Simulation summary

PBEsol ΔSCF on r2SCAN geometries run on monoclinic HfO2(001) between TaC(001) electrodes, C atom (bonded to 5 Ta at 2.16 to 2.31 Å; in the electrode's outer plane) in a stack (remark: atoms' shifts narrowly missed their lab check; one small model of the interface) finished: core-level C 1s binding energy (from the Fermi level, calibrated to one measured line) = 282.73 eV, core-level C 1s binding-energy shift (relative to the mean line inside the electrode) = -0.61 eV, initial-state part of the C 1s shift (relative to the mean line inside the electrode) = -0.51 eV, final-state (screening) part of the C 1s shift (relative to the mean line inside the electrode) = -0.10 eV
r2SCAN-D4//ωB97X-D3(BJ) run on gas-phase dissociative electron attachment e⁻ + CuMe2 → CuMe + CH3⁻ (remark: not checked against measurements; the double hybrid and the other functionals disagree) finished: thermochemical threshold energy at 0 K = 1.54 eV
rev-vdW-DF2 run on bare W(110), ordered monolayer of the phosphonic acid C11H25O3P (R-PO(OH)2 → RPO3H* + ½ H2, R = undecyl), 3.54 molecules per nm², 1 per cell (remark: this kind of calculation missed its lab check; such tilts were far too large) finished: tilt of the tails from the surface normal = 50 degrees
transition-state theory on HSE06-D3(BJ)//r2SCAN+rVV10 run on a-TiO2 with an OH site density of 4.1 sites/nm², reaction O-H* + MoO2Cl2 → O-MoO2Cl* + HCl at a full inhibitor layer of bis(dimethylamino)dimethylsilane (bound by SiMe2(NMe2)2 + H* → SiC4H12N* + C2H7N; 2.0 per nm²), 1.46 nm² periodic slab, gas held at 10 Pa (remark: not checked against measurements; one patch of a glass that a learned potential made; with estimated vibrations) finished: log10 of the net rate per site in s⁻¹, ignoring competing reactions (250 °C) = 0.6, log10 of the net rate per site in s⁻¹, ignoring competing reactions (400 °C) = 0.5, log10 of the net rate per site in s⁻¹, ignoring competing reactions (550 °C) = 0.4
r2SCAN+rVV10 run on a shorted capacitor of polar (Pca21) HfO2 (001) between N-ended WN(0001) electrodes, 8 cation planes thick, NiAs-type WN strained to fit the film, abrupt single-domain model, polarization counted from cubic fluorite (remark: the same calculation in HSE06 missed its lab check; the electrode is strained by up to 6.7%; an electrode reconstructed) finished: electron barrier (interface that the polarization points away from) = 1.95 eV, electron barrier (interface that the polarization points toward) = 4.52 eV, hole barrier (interface that the polarization points away from) = 3.14 eV, hole barrier (interface that the polarization points toward) = 0.57 eV
harmonic transition-state theory on optB88-vdW//rev-vdW-DF2 run on elementary step SiIOH* + * → SiOH* + I* on tetragonal MoSi2(112) with Si termination (remark: the same calculation in rev-vdW-DF2 missed its lab check on barriers; the surface itself rearranges) finished: log10 of the backward rate constant in s⁻¹ (300 °C, per site at unit coverages) = 9.8
r2SCAN ΔSCF on r2SCAN+rVV10 geometries run on hydroxylated α-Al2O3 (0001) facet with bridge-bonded OH at a surface concentration of 15.3/nm², surface Al atom (bonded to 5 O; 1.4 Å below the adsorbate-free surface's top heavy atom) beside intact adsorbed TaCl5, 0.73 nm⁻² coverage (remark: its lab check passed, but had no case like this; a bond of the surface opens) finished: core-level Al 2p3/2 binding-energy shift (relative to the substrate's own line) = 0.44 eV, initial-state part of the Al 2p3/2 shift (relative to the substrate's own line) = 0.30 eV, final-state (screening) part of the Al 2p3/2 shift (relative to the substrate's own line) = 0.14 eV
optB88-vdW//rev-vdW-DF2 run on CF* → C* + F* on Ir(211) (remark: the same calculation in rev-vdW-DF2 missed its lab check) finished: activation barrier from the adsorbed reactant = 1.07 eV
PBE0-D3(BJ) run on gas-phase reaction AlMe2(NMe2) → AlMe(NMe2) + Me finished: Al-C distance to the leaving ligand in the reactant = 1.956 Å, total Wiberg-Mayer bond order to the leaving ligand = 0.83, relaxed force constant of the bond that breaks = 228 N/m, Bader charge on the leaving ligand in the reactant = -0.76 e, electronic dissociation energy to unrelaxed fragments = 388 kJ/mol
PBE0-D3(BJ) on r2SCAN+rVV10 geometries run on hydrogenated amorphous silicon carbonitride (SiCN:H) with 39% H (modelled as Si36N22C28H54), one HF molecule, at one cell's bottleneck, centred 2.02 Å from the nearest atom of the undisturbed glass, closest contact H to H 1.86 Å (remark: not checked against measurements; the glass is a bond-switching model; for the intact gas, which may also react with the glass; a lower path may be missing) finished: barrier to permeation (highest point of the easiest path through the glass, relative to the free gas) = -0.13 eV, barrier to diffusion (highest point of the easiest path through the glass, relative to the lowest site) = 0.50 eV
HSE06 run on O-vacancy defect in an a-In-Zn-O film composition of In:Zn = 2:1 (atomic), realization no. 5 of the 168-atom cell (remark: a learned potential made the glass; not checked against measurements; corrected for the glass's own relaxation) finished: long-range migration barrier from the deepest site (charge +2) = 1.07 eV
transition-state theory on ωB97M-V//r2SCAN+rVV10 with a CCSD(T) cluster correction run on α-quartz SiO2(0001) with 9.7 OH per nm², all in geminal Si(OH)2 pairs, etch step (*O)2Si(OH)2 + COF2(g) → (*O)2SiF(OH) + COF(OH)(g) (COF2 replacing OH), A = 1.44 nm² per surface cell (remark: r2SCAN+rVV10 missed its lab check on barriers) finished: log10 of the rate of crossing the barrier in s⁻¹ (from the gas at 1 Torr, per free site, 25 °C) = -17.8, log10 of the rate of crossing the barrier in s⁻¹ (from the gas at 1 Torr, per free site, 250 °C) = -10.1, log10 of the rate of crossing the barrier in s⁻¹ (from the gas at 1 Torr, per free site, 600 °C) = -5.9, log10 of the rate constant of crossing the barrier in s⁻¹ (from the adsorbed state, 25 °C) = -11.8, log10 of the rate constant of crossing the barrier in s⁻¹ (from the adsorbed state, 250 °C) = -2.3, log10 of the rate constant of crossing the barrier in s⁻¹ (from the adsorbed state, 600 °C) = 2.7
LC-ωPBE-D3(BJ)/SMD//B3LYP-D4 run on the aqueous cleavage of the Ga-As bond of GaCl2(H2O)-AsH2 (a cluster model of GaAs) by HBr, 3 further explicit waters, etchant at 1 mol/L, its parts already together, a path on which the metal first binds the new group (remark: this method missed its lab check; the change with temperature is unreliable; the metal has fewer neighbors than in many solids, so may react far more easily than its film; the metal may hold too few waters; ωB97M-V's barriers on metals are below measured ones) finished: log10 of the Eyring rate per bond in s⁻¹ (80 °C, 1 mol/L of preassociated etchant) = 7.0
PBE0-D3(BJ) run on gas-phase reaction SnMe3(nPr) → SnMe3 + nPr finished: Sn-C distance to the leaving ligand in the reactant = 2.164 Å, total Wiberg-Mayer bond order to the leaving ligand = 0.86, relaxed force constant of the bond that breaks = 200 N/m, Bader charge on the leaving ligand in the reactant = -0.38 e, electronic dissociation energy to unrelaxed fragments = 313 kJ/mol
r2SCAN+rVV10 run on monoclinic (P21/c) Hf0.5Zr0.5O2 with Sc on 6.25% of cation sites and F on 3.12% of anion sites, cell and ions relaxed to zero stress, single Hf15Zr15Sc2O62F2 SQS cell (remark: not checked against measurements) finished: mean optical permittivity = 4.66
one-shot HSE06 on r2SCAN+rVV10 orbitals and geometries run on a free-standing (001) film of 2 cation layers cut from polar orthorhombic (Pca21) Hf0.5Zr0.5O2, polar axis c, Hf and Zr in alternate planes, with 1 × (OH⁻ added on the positive face and H⁺ added on the negative face) per 26 Å² cell (remark: not checked against measurements; it may have no barrier to the lower form; sensitive to the arrangement of H; only metastable; the k-mesh can miss a band edge) finished: ionisation energy (polarization's positive face) = 7.55 eV, ionisation energy (polarization's negative face) = 7.16 eV, electron affinity (polarization's positive face) = 2.31 eV, electron affinity (polarization's negative face) = 1.93 eV, calculated band gap (counting any surface states) = 5.24 eV
LAK on r2SCAN geometries run on amorphous InGaZnO4 (cooled at 270 K/ps), Zn atom (bonded to 5 O; to 4 O without the defect; 3.02 Å from the defect) at an O vacancy (charge +2; the missing O was bonded to 1 Ga and 2 Zn; nearest metals Ga at 2.0 Å, Ga at 3.0 Å, Zn at 3.0 Å, Zn at 3.0 Å and Ga at 3.1 Å) (remark: such values missed their lab check; a learned potential made the glass; includes a lasting rearrangement of the glass) finished: quadrupole coupling C_Q of ⁶⁷Zn = 15.5 MHz
B2GP-PLYP-D3(BJ)//ωB97X-D3(BJ) run on gaseous TaF4(OtBu), name: (tert-butoxo)tetrafluorotantalum (remark: not checked against measurements) finished: adiabatic ionization energy (the cation is rearranged) = 9.60 eV, adiabatic electron affinity = 0.57 eV, anion vertical detachment energy = 1.76 eV
r2SCAN+rVV10 run on one adsorbed Rh atom at a B-type step (triangular, {111}-like step face) on Rh(111) (remark: this method missed its lab check on metal adatoms; the slab's magnetism may be an artefact) finished: adsorption energy at the step's foot, from the free atom (negative if bound) = -5.197 eV
rev-vdW-DF2//r2SCAN+rVV10 run on clean monoclinic ZrO2(-111) surface, reaction Zr* + Hacnac(g) → Zr(acnac)* + H* (on O) (acnac = 4-iminopent-2-en-2-olate) at a top Zr atom (originally bonded to 6 O), A = 1.33 nm² per surface cell (remark: not checked against measurements) finished: reaction energy of the ligand's uptake = -1.97 eV
BEEF-vdW on rev-vdW-DF2 geometries run on bare m-HfO2(-111) surface, ordered monolayer of the amine C4H11N (R-NH2 → RNH2*, R = butyl), grafting density 2.29 molecules/nm², 1 per simulation cell (remark: not checked against measurements) finished: reaction energy per molecule (from the uncoated surface and the gas, negative if favourable) = -1.28 eV
r2SCAN+rVV10//rev-vdW-DF2 run on scission of SiCl2N(CH3)2* into SiClN(CH3)2* and Cl* on the (011) face of PtSi terminated by Si (axes b < a < c) (remark: not checked against measurements) finished: reaction energy (each species adsorbed separately) = -0.49 eV
rev-vdW-DF2 run on splitting of Al(CH3)3Cl* into co-products Al(CH3)2Cl* and CH3* on the (111) face of copper (remark: this method puts whole depositions too far uphill) finished: reaction energy (each species adsorbed separately) = -0.35 eV
PBEsol on r2SCAN geometries run on Na interstitial in amorphous SiBCN with an H content of 8%, in charge state +1, mean value across supercells (remark: not checked against measurements; the glass is a bond-switching model; the guest binds to a flaw of the glass in some cells) finished: barrier to migrate 10 Å from its lowest site = 0.97 eV
LAK ΔSCF on r2SCAN geometries run on a-GaZnO (Ga:Zn = 1:2), O atom (of a hydroxyl; neighbours Ga at 1.85 Å (which has 4 O), Zn at 1.97 Å (4 O); H at 1.010 Å; 1.01 Å from the defect) at interstitial H (charge -1; as a hydroxyl; nearest metals Zn at 2.4 Å, Ga at 2.4 Å, Zn at 2.4 Å, Zn at 2.7 Å and Zn at 2.7 Å) (remark: a learned potential made the glass; metals trap two of the electrons, and in HSE06 such forms are almost never as stable as charge +1; without the cell's charged background, about 0.2 eV higher per unit of positive charge) finished: core-level O 1s binding-energy shift (relative to its element's mean in the defect-free film) = 0.87 eV
PBEsol on r2SCAN+rVV10 geometries run on rutile-type TiO2 with 2 substitutional Y on the Ti sublattice and 1 vacancy on the O sublattice per 12-formula-unit cell, lowest-energy configuration found, relaxed to zero stress, space group P1, parent rutile axes with a ≤ b (remark: not checked against measurements; the rutile cell can't hold a distortion that may lower it) finished: mean Born effective charge of Y along a = 4.15 e, mean Born effective charge of Y along b = 4.10 e, mean Born effective charge of Y along c = 4.88 e, mean Born effective charge of Ti along a = 5.35 e, mean Born effective charge of Ti along b = 5.39 e, mean Born effective charge of Ti along c = 6.18 e
r2SCAN run on a-InGaO (In:Ga = 1:2), O atom (neighbours Ga at 1.89 Å (which has 4 O), Ga at 1.95 Å (4 O), Ga at 2.11 Å (4 O), In at 2.38 Å (6 O); 2.81 Å from the defect) at an O vacancy (charge +1; the missing O was bonded to 2 In and 1 Ga; nearest metals Ga at 1.9 Å, In at 2.7 Å, Ga at 3.0 Å, Ga at 3.2 Å and In at 3.2 Å) (remark: a learned potential made the glass; it may ionize in a larger cell; this form is never the stable one in HSE06) finished: net s spin on the atom (in its PAW sphere) = 0.009 electrons, net p spin on the atom (in its PAW sphere) = 0.054 electrons
HSE06 ΔSCF on r2SCAN geometries run on beta-Si3N4, platinum dopant on a silicon site, charge 0, atom: Si with 4 N at 1.71 to 1.81 Å, 3.5 Å from the defect (remark: such values missed their lab check; the frozen core may make Si's shifts 10 to 20% too large) finished: core-level Si 2p binding-energy shift (relative to the perfect crystal) = 0.38 eV
ωB97M-V//ωB97X-D3(BJ) run on the gas-phase dissociation SiClBrI⁺ → SiClBr + I⁺ (remark: not checked against measurements) finished: dissociation energy at 0 K = 4.06 eV
r2SCAN run on B-Ta2O5 [C2/c], interstitial Cu (remark: the spin is unsure; a lower state may be missing) finished: unpaired electrons (charge +3) = 2, unpaired electrons (charge +2) = 1, unpaired electrons (charge +1) = 0.0, local moment on the Cu atom (charge +3, in its PAW sphere) = 0.93 μB, local moment on the Cu atom (charge +2, in its PAW sphere) = 0.65 μB
r2SCAN+rVV10//rev-vdW-DF2 run on H abstraction from H2O* to give OH* and H* on Ru(0001) bearing 1.3 PhEt per nm², 1.59 nm² cell, PhEt: ethylbenzene (remark: the same calculation in rev-vdW-DF2 missed its lab check on clean surfaces' barriers; any barrier to entering the layer is left out) finished: energy of the transition state relative to the gas-phase reactant = -0.04 eV
a mean-field microkinetic model on r2SCAN+rVV10//rev-vdW-DF2 (worse than guessing on published processes) run on thermal ALD cycle MoCl4 / purge / H2 / purge for Mo on Mo(110), doses: 10 Pa for 2 s then 100 Pa for 10 s, with 5 s purges (remark: this model missed its lab check; no growth of Mo; that may be false, as this functional puts deposition too far uphill) finished: net Mo growth per cycle (100 °C) = 0.00 atoms/nm², net Mo growth per cycle (200 °C) = 0.00 atoms/nm², net Mo growth per cycle (300 °C) = 0.00 atoms/nm²